Calculated properties

| Formula | Space group | System | Method | Remark | Result |
|---|---|---|---|---|---|
| K2TeO3 | Cc | - | PBEsol | - | hole mass (harmonic mean over directions) 2.932 m_e; shear modulus (Hill average) 12.76 GPa; Young's modulus (Hill average) 32.57 GPa; Poisson's ratio (Hill average) 0.276; longitudinal speed of sound in a polycrystal 3.386 km/s |
| Pd2RhAl3 | P-3m1 | - | HSE06 | doubtful: it includes the strain energy of another functional's geometry | energy of mixing from RhAl and PdAl in the Pm-3m structure 60.79 meV/atom |
| PtS | P42/m | -1.5% uniaxial strain along [110] | r2SCAN | - | lowest optical phonon at the zone centre (negative if imaginary) 79.41 cm⁻¹ |
| LiB | P63/mmc | on the lattice of IrB | PBEsol | without LO-TO splitting | top optical phonon 597 cm⁻¹ |